Simulation summary

Task: estimate the a mean-field microkinetic model on rev-vdW-DF2 (worse than guessing on published processes) result for thermal-mode ALD Mo on Mo(110) (precursor: Mo(C6H6)(CO)3, co-reactant: H2O2) (doses: 10 Pa for 2 s then 100 Pa for 10 s, with 5 s purges) (remark: this model missed its lab check; the model has no sink for the precursor's carbon, so any that stays limits growth; saturation is unsure, as dense layers rebuild the surface; no growth of Mo, with solid MoO2 favoured; that may be false, as this functional puts deposition too far uphill; the lack of growth may be false, as a ligand can't leave in the model; a gap in growth may be false, as a full layer can jam in the model).
Answer: net Mo atom uptake per ALD cycle at 300 °C 0.00 atoms/nm²